PET-OMat-S (machine-learned potential) run on Pb₂Cd₂SeTe₃ (space group Pmmm) finished: volume = 31.0 Å³/atom
DFT (r2SCAN) run on CrO (space group P42/mmc), -1.6% biaxial strain in the (001) plane finished: net moment = 0.00 μB/atom
PW91 run on Li₃Pd (space group I4/mmm) (remark: doubtful) finished: mean Fermi velocity = 6.952 10⁵ m/s
PET-OMat-S (machine-learned potential) run on Pb₃SSeTe (space group P3m1) finished: elastic constant C44 = 34.02 GPa, Poisson's ratio (Hill average) = 0.285, longitudinal speed of sound in a polycrystal = 3.026 km/s, transverse speed of sound in a polycrystal = 1.660 km/s, elastic Debye temperature = 175.9 K
TASK run on Pb₂ZrHfO₆ (space group P4mm) finished: calculated smallest direct gap = 3.744 eV
RPBE run on Ta₃VN₄O₄ (space group Cm), +3% uniaxial strain along [010] finished: volume = 13.6 Å³/atom
DFT-PBEsol run on Zn₂Ni₃O₅ (space group R3̄m), no spin finished: volume = 9.0 Å³/atom
SevenNet-l3i5 (machine-learned potential) run on Ti2MnCo (space group P4/mmm) finished: energy of formation = -0.46 eV/atom
HSEsol run on hexagonal Gd₂O₃ (remark: doubtful: the k-points may have missed a band edge, or a crossing of bands) finished: calculated band gap = 5.49 eV; vs experiment: Gd2O3 (Ia-3): band gap = 5.3 eV (approximate)
DFT (r2SCAN) run on D023-ZrGa₃ (space group I4/mmm) finished: density = 7.322 g/cm³, mean distance to the nearest neighbour = 2.796 Å, lattice constant a = 3.953 Å, lattice constant c = 17.44 Å, mean distance from the Ga site to its 12 nearest neighbours = 2.894 Å; vs experiment: a = 3.965, c = 17.461 Å (tetragonal)
DFT-PBEsol run on Sn₂SSe, two-dimensional structure, on the lattice of Pb2SSe (remark: without LO-TO splitting) finished: top optical phonon = 279 cm-1
DFT-PBEsol run on Ga₃AlO₆ (space group R3), +0.75% uniaxial strain along [0001] (remark: without LO-TO splitting) finished: top optical phonon = 682 cm-1
DFT-PBE run on Na2TaNbO6 (space group P4/m), +3% biaxial strain in the (001) plane, other dimensions held finished: calculated band gap = 1.84 eV
GLLB-SC run on AgGaSeTe (space group Cc), -2.4% biaxial strain in the (001) plane finished: calculated smallest direct gap = 0.954 eV
DFT-PBEsol run on Hf₂Nb₃N₅ (space group R3̄m), at 10 GPa finished: density of states within about 0.2 eV of the Fermi level = 0.376 states/eV per atom
DFT-PBE run on Ni₄AgZn₅ (space group P4/mmm), -1.5% uniaxial strain along [110] finished: density of states within about 0.2 eV of the Fermi level = 0.329 states/eV per atom, energy relative to the unstrained cell = 0.879 meV/atom, uniaxial stress, positive in tension = -1.568 GPa